Simulation summary

the gas-phase protolysis W(CH3)6 + HCl → W(CH3)5Cl + CH4
functional: ωB97X-D3(BJ)
reacting W-C bond length in reactant 1: 2.13 angstrom
MBO of the reacting W–C bond in reactant 1: 1.09
q_Hirshfeld(W) in the first reactant: 0.64 e
length of the reacting H–Cl bond in the second reactant: 1.28 angstrom
second-reactant Mayer bond order for the H–Cl bond that undergoes reaction: 0.99

gas-phase conversion of W(CH₃)₅(NH₂) to W(CH₃)₄(NH₂)₂ via protonolysis by NH₃ with release of CH₄
functional: ωB97X-D3(BJ)
reacting W-C bond length in reactant 1: 2.19 angstrom
MBO of the reacting W–C bond in reactant 1: 0.99
q_Hirshfeld(W) in the first reactant: 0.65 e
length of the reacting H–N bond in the second reactant: 1.01 angstrom
second-reactant Mayer bond order for the H–N bond that undergoes reaction: 1.00